First-principles data

Within vdW-DF2, the (110) surface plane of Ti3Ru2Au (space group P4/mmm, tetragonal) (8.6 Å film) is found to have a vacuum work function of 4.71 eV.
A neutral W vacancy (site 1 of 3) in VW3Se8 (space group Pmm2) (24-atom cell, from the pure elements) was studied in SCAN+rVV10, where its defect formation energy equals 3.34 eV.
The (10-10) surface of PtAu2 (space group P-3m1) (12.2 Å film) was studied in TM, where its average DOS within approximately ±0.2 eV of the Fermi level equals 0.491 states/eV per atom.
Ta2W2C3Si (space group C2/m, monoclinic) was studied in PET-MAD-S 1.6 (machine-learned potential), where its lowest optical phonon frequency at Γ (imaginary shown as negative) equals 30.02 cm⁻¹.
Within HISS, the (001) surface plane of YWN2 (space group Pnma, orthorhombic) (10.4 Å film) is found to have a calculated energy band gap of 0.00 eV.
Ca2CuZn4Si3 (space group C222, orthorhombic) was studied in vdW-DF-cx, where its average DOS within approximately ±0.4 eV of the Fermi level equals 0.276 states/eV per atom.
An antimony dopant on a tin site in La4Sn3 (space group I-43d, cubic) (1 in 12) was studied in HSE06, where its average DOS within approximately ±0.4 eV of the Fermi level equals 0.526 states/eV per atom.
The (110) surface plane of Hf3Mn2Pd (space group P4/mmm, tetragonal) (9.0 Å film) was studied in r2SCAN, where its vacuum work function equals 4.06 eV.